First-principles data

formula, space group, system, functional, remark, energy relative to the P-6m2 ordering with 30% unlike pairs [meV per atom]
Ga2TeSe, P-3m1, P-3m1 order with 15% unlike pairs, PBE+D3(BJ), -, -0.278
MoSSe, P-3m1, P-3m1 order with 25% unlike pairs, LAK, doubtful: it includes the strain energy of another functional's geometry, -2.498
NbSSe, P-6m2, P-6m2 order with 5% unlike pairs, PET-OMat-S (machine-learned potential), doubtful: it includes the strain energy of another functional's geometry, -1.875